Simulation summary

crystal & case & functional & remark & result \\
\hline
low quartz (silicon dioxide) & Ir interstitial (Ir$_{\mathrm{i}}$), ground-state configuration in each charge state & hybrid DFT (HSE06) & energies and stresses disagree on it; not checked against measurements & pressure coefficient of the transition level's height above the valence band (+2/+1) 77 meV/GPa; pressure coefficient of the transition level's depth below the conduction band (+2/+1) 28 meV/GPa \\
rhombohedral perovskite lanthanum aluminum oxide & H–H defect pair (H$_{\mathrm{i}}$–H$_{\mathrm{i}}$), ground-state configuration in each charge state & DD-r2SCAN & rough, as the host's stress is far from linear; not checked against measurements & pressure coefficient of the transition level's height above the valence band (+2/0) 0 meV/GPa; pressure coefficient of the transition level's depth below the conduction band (+2/0) -8 meV/GPa \\